| Formula | Space group | Functional | Result |
|---|---|---|---|
| rhombohedral Cs2Eu(CO3)2 | R-3m, #166 | r2SCAN | m* of holes parallel to the (001) plane 28 m_0 |
| tetragonal ordered AgI0.5Br0.25Cl0.25 | I-42m, #121 | r2SCAN+rVV10 | m* of holes parallel to the (001) plane 1.2 m_0; hole mass parallel to the c-axis 1.5 m_0 |
| monoclinic K2DyTmSe4 (potassium dysprosium thulium selenide) | P2/m, #10 | r2SCAN+rVV10 | a-axis hole effective mass 0.49 m_0; hole mass along the b-axis 0.49 m_0; effective mass of holes along c* 3.0 m_0 |
| orthorhombic FrFe2S3 (francium iron sulfide) | Cmcm, #63 | r2SCAN+rVV10 | hole mass parallel to the c-axis 4.0 m_0; a-axis hole effective mass 11 m_0; hole mass along the b-axis 22 m_0 |
| rhombohedral KYTe2 (potassium yttrium telluride) | R-3m, #166 | r2SCAN+rVV10 | m* of holes parallel to the (001) plane 0.38 m_0; hole mass parallel to the c-axis 2.3 m_0 |
| Rb2CeO3 | C2/m | r2SCAN | valence-band hole effective mass at an angle of 18° to a 2.6 m_0; hole mass along the b-axis 5.0 m_0; m* of holes at 18° from the normal to (001) 5.9 m_0 |
| monoclinic K2CoPt2O6 (potassium cobalt platinum oxide) | C2/m, #12 | r2SCAN+U | hole mass along the b-axis 6.5 m_0; hole effective mass at 8° from the a* axis 7.6 m_0; hole effective mass at 8° from the c axis 21 m_0 |
| monoclinic Rb4BeH6 (rubidium beryllium hydride) | Cm, #8 | r2SCAN | hole effective mass at 8° from the c axis 2.4 m_0; hole mass along the b-axis 3.8 m_0; hole effective mass at 8° from the a* axis 7.6 m_0 |
| Yb3B5O12 | Pmna | r2SCAN | hole mass along the b-axis 7.6 m_0 |
| PrNdCu2O2S2 | P4mm | r2SCAN | m* of holes parallel to the (001) plane 0.97 m_0; hole mass parallel to the c-axis 5.6 m_0 |
| ErYO2Te | P21/m | r2SCAN | hole mass along the b-axis 0.21 m_0; hole effective mass at 8° from the c axis 1.9 m_0; hole effective mass at 8° from the a* axis 12 m_0 |
| C19H12O2S2 | C2/c | r2SCAN+rVV10 | hole effective mass at 7° from the c axis 5.6 m_0; hole effective mass at 7° from the a* axis 6.5 m_0; hole mass along the b-axis 8.9 m_0 |
| tetragonal NaEuCr2O8 (sodium europium chromium oxide) | I-4, #82 | r2SCAN | m* of holes parallel to the (001) plane 3.9 m_0; hole mass parallel to the c-axis 7.9 m_0 |
| orthorhombic Ba2Ti5O9 (barium titanium oxide) | Pmm2, #25 | r2SCAN+U | hole mass parallel to the c-axis 0.74 m_0; hole mass along the b-axis 0.94 m_0; a-axis hole effective mass 2.0 m_0 |
| orthorhombic Cs2Co2PtSe4 (cesium cobalt platinum selenide) | Fmmm, #69 | r2SCAN+rVV10 | hole mass along the b-axis 2.5 m_0; a-axis hole effective mass 6.2 m_0; hole mass parallel to the c-axis 38 m_0 |
| monoclinic SmMoO4 (samarium molybdenum oxide) | C2/c, #15 | r2SCAN+U | hole effective mass at 11° from the a* axis 8.0 m_0; hole mass along the b-axis 17 m_0; hole effective mass at 11° from the c axis 18 m_0 |
| triclinic Rb2MnSe2S | P-1, #2 | r2SCAN+rVV10 | hole effective mass at 2° from [01−1] 3.5 m_0; hole effective mass at 12° from the a* axis 28 m_0; hole effective mass at 19° from [011] 37 m_0 |
| triclinic Na2AgPbCl8 (sodium silver lead chloride) | P-1, #2 | r2SCAN+rVV10 | hole effective mass at 2° from [1−10] 4.7 m_0; hole effective mass at 11° from [11−1] 38 m_0 |
| monoclinic C12H11BrO2 | P21, #4 | r2SCAN+rVV10 | hole mass along the b-axis 2.1 m_0; hole effective mass at 26° from [101] 14 m_0 |
| rhombohedral CoMoF6 (cobalt molybdenum fluoride) | R-3, #148 | r2SCAN+U | m* of holes parallel to the (001) plane 4.3 m_0; hole mass parallel to the c-axis 5.0 m_0 |
| α′H-dicalcium silicate | - | r2SCAN | a-axis hole effective mass 2.1 m_0; hole mass along the b-axis 2.3 m_0; hole mass parallel to the c-axis 27 m_0 |
| triclinic NaNiHP2O7 | P-1, #2 | r2SCAN+U | hole effective mass at 16° from [101] 16 m_0; hole mass 13° off the (010) normal 48 m_0 |
| monoclinic C4H4N2OS | P21/c, #14 | r2SCAN+rVV10 | hole effective mass at 11° from the c axis 9.8 m_0; hole mass along the b-axis 13 m_0; hole effective mass at 11° from the a* axis 27 m_0 |
| monoclinic Hg2CdGeF6 | C2/m, #12 | r2SCAN+rVV10 | hole effective mass along [101] 1.5 m_0; hole mass along the b-axis 3.1 m_0; hole effective mass at 21° from the c axis 18 m_0 |